Computed values

full-Heusler Pd$_2$ScSn, uniaxial strain ∥ [001]: +1% / PBEsol+SOC / D(E) averaged from about 0.2 eV below to about 0.2 eV above E$_F$: 0.489 states/eV per atom / average v$_F$: 4.866 10⁵ m/s